Computed values

According to r2SCAN, IrZr₂₄O₄₇ (No. 1) has an atomic volume of 12.1 Å3/atom.
According to r²SCANh, TcTi₁₅Pb₇KO₄₀ (No. 8) has a theoretical density of 5.55 g/cm³.